First-principles data

Ca2O3Zn [Immm] by GGA-PBE => maximum distance from O to its first-shell neighbors 2.425 Å
AlGa3O6 [Cm], (010) plane strained biaxially by -0.5% by GGA-PBEsol => maximum distance from O to its first-shell neighbors 2.066 Å, perpendicular strain ε_⊥ along the (010) normal 0.280 %
O24VZr11 [Pmm2], (001) plane strained biaxially by +2% by GGA-PBE => maximum distance from O to its first-shell neighbors 2.703 Å, perpendicular strain ε_⊥ along the (001) normal -1.179 %
O4Ru [C2/c], uniaxial [001] strain of +1.6% by r2SCAN+D3(BJ) => maximum distance from O to its first-shell neighbors 1.689 Å, mean ε_trans -0.369 %
KLiO6Ta2 [R3], under an applied pressure of 3 GPa by GGA-PBE (remark: doubtful) => maximum distance from O to its first-shell neighbors 2.122 Å
alpha-Sn2P2O7 [P21/c], -1% biaxial strain in the (001) plane by GGA-PBEsol => maximum distance from O to its first-shell neighbors 1.590 Å, perpendicular strain ε_⊥ along the (001) normal 0.336 %
KNO3 phase IV [Pnma], (001) plane strained biaxially by +1% by LDA => maximum distance from O to its first-shell neighbors 1.253 Å, perpendicular strain ε_⊥ along the (001) normal -0.990 %
Na2O3Pt [Fddd], (001) plane strained biaxially by -1% by GGA-PBE => maximum distance from O to its first-shell neighbors 2.410 Å, perpendicular strain ε_⊥ along the (001) normal 0.633 %
O2PtS2Sr2 [Imm2], under an applied pressure of 6 GPa by GGA-PBE => maximum distance from O to its first-shell neighbors 2.055 Å, (V − V_0)/V_0 -6.208 %
Nb3O8W [P2/m], uniaxial [010] strain of -3% by GGA-PBEsol => maximum distance from O to its first-shell neighbors 2.068 Å, mean ε_trans 0.787 %
Na2SiO3 [Cmc21] by GGA-PBEsol => maximum distance from O to its first-shell neighbors 1.693 Å
NbO6Zr2 [Immm], (001) plane strained biaxially by -0.8% by GGA-PBE => maximum distance from O to its first-shell neighbors 2.570 Å, perpendicular strain ε_⊥ along the (001) normal 0.786 %
Li2NbO6Ta [C2], uniaxial [001] strain of +2% by GGA-PBEsol => maximum distance from O to its first-shell neighbors 2.119 Å, mean ε_trans 0.050 %
Na2O2Pt [Immm], uniaxial [001] strain of +1% by GGA-PBE => maximum distance from O to its first-shell neighbors 2.070 Å, mean ε_trans -0.210 %
Bi4Ti3O12 [C2/m], -0.8% biaxial strain in the (001) plane by GGA-PBE => maximum distance from O to its first-shell neighbors 2.905 Å, perpendicular strain ε_⊥ along the (001) normal 0.668 %
CuGaW2O8 [P2], -4.5% biaxial strain in the (001) plane by GGA-PBE => maximum distance from O to its first-shell neighbors 2.115 Å, perpendicular strain ε_⊥ along the (001) normal 3.900 %
O5SiW [Pm], (001) plane strained biaxially by +1.5% by GGA-PBEsol => maximum distance from O to its first-shell neighbors 1.882 Å, perpendicular strain ε_⊥ along the (001) normal -0.522 %
CdO3Sn [C2/m], (100) plane strained biaxially by -0.8% by GGA-PBEsol => maximum distance from O to its first-shell neighbors 2.319 Å, perpendicular strain ε_⊥ along the (100) normal 0.657 %
W2TeO9 [Cmmm] by GGA-PBEsol => maximum distance from O to its first-shell neighbors 1.914 Å
Cu5In3O4 [Pm], under an applied pressure of 8 GPa by GGA-PBEsol => maximum distance from O to its first-shell neighbors 1.944 Å, (V − V_0)/V_0 -12.71 %
IrO4Pt [Cmmm], uniaxial [100] strain of +2% by GGA-PBE => maximum distance from O to its first-shell neighbors 2.035 Å, mean ε_trans -0.353 %
orthorhombic BaO3Ti, (100) plane strained biaxially by -2% by GGA-PBEsol => maximum distance from O to its first-shell neighbors 2.009 Å, perpendicular strain ε_⊥ along the (100) normal 1.357 %
monoclinic AlNbO4, uniaxial [001] strain of +1% by GGA-PBEsol => maximum distance from O to its first-shell neighbors 2.189 Å, mean ε_trans -0.289 %
Cs2Na2O5Sb2 [Cm], (010) plane strained biaxially by +1% by GGA-PBE => maximum distance from O to its first-shell neighbors 2.109 Å, perpendicular strain ε_⊥ along the (010) normal -0.282 %